DFT results

Fr2KRuF6 in Fm-3m by r2SCAN => local magnetic moment on Ru 0.64 μ_B
WNi2RhPt2 intermetallic in Pmc21 by r2SCAN => local magnetic moment on Rh 0.08 μ_B